First-principles data

Sn₂IF₃ [No. 63] by r2SCAN -> high-frequency dielectric constant ε∞ (r2SCAN) 4.57
Pb₆Mg₂Ge₁₁O₃₀ [No. 143] by r2SCAN+rVV10 -> mass per unit volume 6.79 g/cm³, energy relative to competing phases 26 meV per atom